Calculated properties

## Si: the Si(001) surface with 1 C, 1 O and 2 H added, structure 91ff14
PBEsol results
net change in energy since the start: -0.08 eV